First-principles data

formula & system & theory & Si–C separation at the saddle point for the bond that breaks [angstrom] & lower bound on the imaginary frequency of the transition state [cm⁻¹] & zero-point correction to the energy barrier (ΔZPE‡) [eV] \\
\hline
clean TiN(100) & reaction C4H12NSi* → CH3* + C3H9NSi* at a full inhibitor layer of bis(dimethylamino)dimethylsilane (bound by SiMe2(NMe2)2 → SiC4H12N* + C2H6N*; 1.1 per nm²), 1.78 nm² surface unit cell & r2SCAN+rVV10 & 2.56 & 243 & -0.05 \\